First-principles data

SrAgZnAl2 [Imm2]
functional: AM05
theoretical energy band gap: 0.00 eV

Ta2V3Nb [R-3m]
functional: HSE12s
theoretical energy band gap: 0.00 eV

Pt3Zn [P-6m2]
functional: DFT-LDA
enthalpy of formation: -0.24 eV/atom

AlB4N3P2 [R3m], -3% biaxial strain in the (0001) plane, other dimensions held
functional: HSE
theoretical energy band gap: 0.66 eV

InGa3Sb4 [Pm]
functional: r²SCAN+SOC
enthalpy of formation: -0.21 eV/atom

Hf2Ru6B [Fm-3m]
functional: rVV10
theoretical energy band gap: 0.00 eV

CoRu2Cu [P4/mmm]
functional: v2-sregTM
near-Fermi-level density of states (DOS, window half-width ≈ 0.4 eV): 1.227 states/eV per atom
spin polarisation in the vicinity of the Fermi level: -10.09 %
maximum atom-resolved spin moment: 0.902 μB

TaCoGe [P63mc]
functional: HSE
B0: 203 GPa

Ga2TaAsO8 [Cmmm], -1.2% biaxial strain in the (010) plane
functional: PET-MAD-S 1.6+D3(BJ) (machine-learned potential)
E(ε) − E(0): 5.886 meV/atom
average in-plane stress (tensile positive): -7.964 GPa

Mo2InGaO6 [Pm]
functional: optPBE-vdW
remark: doubtful
spin polarisation in the vicinity of the Fermi level: 59.81 %

Zr2AuZn [P4mm]
functional: rSCAN
remark: doubtful: it includes the strain energy of another functional's geometry
enthalpy of formation: -0.38 eV/atom

Na3TeF [Pm-3m], ε_biax = -2.4% in the (001) plane, all other strains zero
functional: GGA-PBEsol
remark: without LO-TO splitting
maximum zone-center phonon frequency (no LO-TO splitting): 296 cm^-1